First-principles data

When LiTl3Ga3Bi (P4mm) is calculated with DFT-PBEsol, the lattice parameter along the a axis is 4.879 angstrom, the unit-cell edge length c is 7.870 angstrom, the theoretical density is 9.204 g/cc, the mean nearest-neighbour (NN) spacing is 2.944 angstrom, the shortest Bi–X distance (X in the first shell) is 3.020 angstrom and the longest Bi bond length in the first coordination shell is 3.671 angstrom.